Simulation summary

Calculations on tetragonal perovskite NaTaO$_{3}$ with MPB, on r²SCAN with the gap of HSE06 yield a shortest wavelength at which a waveguide's dispersion is anomalous of 691 nm. Calculations on GaAlAsP in R3m with derived from AMSET without the carriers' screening of phonons (r²SCAN's bands fitted to HSE06's, with spin-orbit coupling), and from the phonons' Boltzmann equation (r²SCAN+rVV10) yield a peak figure of merit with holes at 600 K for the lattice scaled from 300 K of 0.073. With Meep, on r²SCAN, we obtain for Cr2 O4 Zn1 in Fd$\bar{3}$m (gap: own, wavelength: 263, period: 136, width: 41, height: 204) a wire-grid extinction ratio at 263 nm of 8.9 dB and a wire-grid transmittance at 263 nm of 47 %. Calculations on V2GaC in P63/mmc with phonons alone in r²SCAN, at 300 K yield a mean free path of electrons at 300 K in r2SCAN, with any correction for spin-orbit coupling of 5.8 nm and a phonon-limited resistivity at 300 K of 21.81 μΩ cm. With r²SCAN+rVV10, we obtain for the (10-11) surface of PtAu2Sn4 in R-3m a work function of 4.42 eV. Calculations on As2 O1 Sr4 in I4/mmm with r²SCAN's bands fitted to HSE06's (with spin-orbit coupling) yield a band gap of the bands used, in HSE06 with spin-orbit coupling of 1.75 eV. Calculations on double perovskite Bi$_{2}$NiMnO$_{6}$(11$\bar{1}$) surface in P2$_{1}$/c with r²SCAN+rVV10 (remark: may be polar) yield a surface energy of 1.22 J/m2. Calculations on Cd2Zn2Te3Se in C2 with HSEsol yield an electronic permittivity of 7.13, a lowest optical vibration at Γ of 46 cm⁻¹ and a highest vibration at Γ, with the longitudinal shift of 221 cm⁻¹. Calculations on Gd2 Mo4 O15 in P$\bar{1}$ with Meep, on r²SCAN with the gap of HSE06 yield a wire-grid extinction ratio at 248 nm of 8.2 dB and a wire-grid transmittance at 248 nm of 75 %. With r2SCAN, we obtain for Ga1 Ni2 S3(13$\bar{3}$) surface in Cc a surface energy of 0.60 J/m2. With r2SCAN, we obtain for Ge1 Hf1 Mn1 in P$\bar{6}$2m a largest atomic moment of 3.35 μB, a magnetisation of 0.66 T, a size of the spin polarisation at Fermi level of 2 % and a lead of parallel spins over the best other order of 84 meV per magnetic atom. Calculations on Ba3 Br2 O4 Te1 in Amm2 with r2SCAN yield an energy of formation of -2.44 eV/atom. With r2SCAN, we obtain for Hf2 Mn3 Ni1 in R$\bar{3}$m a bulk modulus of 113 GPa. With r2SCAN, we obtain for Ac1 Ga2 Ir3 in P6/mmm a spread of the superconducting gap over the Fermi surface in r2SCAN of 102 %, a coherence length without defects in r2SCAN of 120 nm, a London penetration depth without defects in r2SCAN of 47 nm, a product of λ and the phonons' mean square energy in r2SCAN of 110 meV² and a logarithmic mean energy of the phonons that couple in r2SCAN of 9.4 meV. With HSE06, we obtain for Ge1 S2 in I$\bar{4}$2d a lattice thermal conductivity along a at 300 K by the Boltzmann equation in HSE06 of 7.21 W/(m K), a lattice thermal conductivity along b at 300 K by the Boltzmann equation in HSE06 of 7.21 W/(m K), a lattice thermal conductivity along c at 300 K by the Boltzmann equation in HSE06 of 8.94 W/(m K), a free path beyond which half of the heat is carried at 300 K by the Boltzmann equation in HSE06 of 40.9 nm, a mean lattice thermal conductivity with one isotope of each element at 300 K by the Boltzmann equation in HSE06 of 8.00 W/(m K) and a share of the heat-carrying phonons' scattering that is by four-phonon collisions at 300 K by the Boltzmann equation in HSE06 of 17.6 %. Calculations on Ba2SbBr in R-3m (temperature: 300, mass of: Ba, mass: 87.6) with Boltzmann equation in r²SCAN+rVV10, with Ba's mass set to 87.6 yield a mean lattice thermal conductivity at 300 K by the Boltzmann equation in r2SCAN, with one element's mass changed of 1.50 W/(m K), a lattice thermal conductivity in its best direction at 300 K by the Boltzmann equation in r2SCAN, with one element's mass changed of 1.71 W/(m K), a lattice thermal conductivity in its worst direction at 300 K by the Boltzmann equation in r2SCAN, with one element's mass changed of 1.07 W/(m K), a ratio of the best direction's lattice thermal conductivity to the worst's at 300 K by the Boltzmann equation in r2SCAN, with one element's mass changed of 1.60, a mean lattice thermal conductivity with one isotope of each element at 300 K by the Boltzmann equation in r2SCAN, with one element's mass changed of 1.50 W/(m K) and a mean width of the phonons, as a share of their frequency, at 300 K by the Boltzmann equation in r2SCAN, with one element's mass changed of 3.00 %. With r2SCAN, we obtain for PdCd in P4/mmm an energy of formation of -0.46 eV/atom. Calculations on cubic antiperovskite Sr$_{3}$BiN(210) surface with r²SCAN+rVV10 yield a surface energy of 0.97 J/m2. Calculations on O10 Sn2 Zn4(010) surface in Imm2 with r2SCAN yield a surface energy of 0.69 J/m2. Calculations on Ca1 P1 in Fm$\bar{3}$m with r2SCAN (remark: the magnetic order is undecided) yield a net moment of 0.00 μB/atom. With HSE06, we obtain for F5 Mn3 O1 in Cmmm a computed least direct gap of 2.35 eV. With HSE06, we obtain for Hf3 O8 Sn1 in P2 a computed least direct gap of 5.70 eV. Calculations on MgBeSi2P4 in I-4 with Boltzmann equation in r²SCAN yield a share of the lattice thermal conductivity that is tunnelling between modes at 300 K by the Boltzmann equation in r2SCAN of 0.25 %, a ratio of the best direction's lattice thermal conductivity to the worst's at 300 K by the Boltzmann equation in r2SCAN of 1.03, a lattice thermal conductivity in its worst direction at 300 K by the Boltzmann equation in r2SCAN of 35.90 W/(m K), a mean width of the phonons, as a share of their frequency, at 300 K by the Boltzmann equation in r2SCAN of 0.41 % and a mean lattice thermal conductivity at 300 K by the Boltzmann equation in r2SCAN of 36.26 W/(m K). Calculations on the (210) face of irarsite (IrAsS) in P2$_{1}$3 with r²SCAN+rVV10 yield a surface energy of 2.13 J/m2.